Computed values

1. TiPtTe4 (P2/m): PBE+D3(BJ) density 8.192 g/cm3, mean nearest-neighbor separation 2.723 Å, a 5.813 Å, b-axis length 3.915 Å, c lattice constant 6.711 Å, angle β between the conventional lattice vectors a and c 90.48 °
2. VAl2 (P6/mmm): DFT-PBE density 3.927 g/cm3, mean nearest-neighbor separation 2.576 Å, a 4.379 Å, c lattice constant 2.672 Å, mean distance between the aluminum site and the 3 closest atoms 2.528 Å
3. ordered Si2.5Sn0.5C2 (R3m), at p = 15 GPa: DFT-PBEsol density 4.470 g/cm3, mean nearest-neighbor separation 1.834 Å, minimum distance from Sn to its nearest neighbors 2.082 Å, longest Sn–neighbour distance in the first coordination sphere 2.082 Å, change in cell volume -17.58 %
4. TiMo2NbO8 (C2/m): DFT-PBE (remark: not the ground state) density 5.593 g/cm3, mean nearest-neighbor separation 2.008 Å, a 9.670 Å, b-axis length 5.852 Å, c lattice constant 4.835 Å, angle β between the conventional lattice vectors a and c 91.01 °
5. SrPbS2 (R-3m): DFT-PBEsol density 5.651 g/cm3, mean nearest-neighbor separation 2.972 Å, a 4.205 Å, c lattice constant 20.67 Å, mean distance between the strontium site and the 6 closest atoms 2.968 Å
6. Ru2NiSi6 (Immm): DFT-PBE density 5.514 g/cm3, mean nearest-neighbor separation 2.351 Å, a 3.851 Å, b-axis length 6.029 Å, c lattice constant 11.14 Å, mean distance between the ruthenium site and the 8 closest atoms 2.478 Å
7. Li2Cu4BiAsO8 (P4mm): DFT-PBE density 5.620 g/cm3, mean nearest-neighbor separation 1.969 Å, a 6.845 Å, c lattice constant 4.288 Å, mean distance between the copper site and the 4 closest atoms 1.950 Å
8. HfSi4C5 (R3m): DFT-PBEsol density 5.140 g/cm3, mean nearest-neighbor separation 1.915 Å, a 3.152 Å, c lattice constant 39.52 Å, mean distance between the hafnium site and the 4 closest atoms 2.101 Å
9. CaZrTe3 (P6_3/mmc): DFT-PBE density 5.228 g/cm3, mean nearest-neighbor separation 3.072 Å, a 7.657 Å, c lattice constant 6.432 Å, mean distance between the calcium site and the 12 closest atoms 3.815 Å
10. V4CN3 (Cmmm): DFT-PBEsol density 6.276 g/cm3, mean nearest-neighbor separation 2.019 Å, a 5.773 Å, b-axis length 8.177 Å, c lattice constant 2.890 Å, mean distance between the vanadium site and the 6 closest atoms 2.043 Å
11. TaTi2C2N (P-3m1): DFT-PBEsol density 8.630 g/cm3, mean nearest-neighbor separation 2.150 Å, a 3.060 Å, c lattice constant 7.468 Å, mean distance between the tantalum site and the 6 closest atoms 2.196 Å
12. CuCoO2 (P4/mmm): DFT-PBE (remark: not the ground state) density 6.643 g/cm3, mean nearest-neighbor separation 2.046 Å, a 2.894 Å, c lattice constant 4.611 Å, mean distance between the cobalt site and the 4 closest atoms 2.046 Å